First-principles data

* YSc2Ga in Cmcm: r2SCAN meta-GGA average Bader volume of Y 21.9 Å³, average Bader volume of Sc 19.9 Å³, average Bader volume of Ga 35.4 Å³
* Ca$_2$Zn$_3$In in #8: r2SCAN meta-GGA Ca-3d N(E$_F$) per eV per Ca atom 0.50, Zn-3d N(E$_F$) per eV per Zn atom 0.006, In-5s N(E$_F$) per eV per In atom 0.027, In-5p N(E$_F$) per eV per In atom 0.47
* Sr3Ga2O6 in I4/mmm: r2SCAN meta-GGA shear modulus of elasticity 61.3 GPa, Young's modulus 158 GPa, Poisson ratio 0.29, ρ 5.53 g/cm^3, bulk modulus (K) 126 GPa, universal anisotropic index 1.6
* TlHgSnBr$_5$ in #15, Sn-119 Moessbauer spectrometry: r²SCAN+rVV10 δ(Sn) relative to CaSnO$_3$ or SnO$_2$ 4.21 mm/s, quadrupole splitting ΔE$_Q$ of Sn 0.57 mm/s, main component V$_{zz}$ of the EFG tensor at Sn -6.88 ×10²¹ V/m², tin electric field gradient (EFG) asymmetry parameter 0.07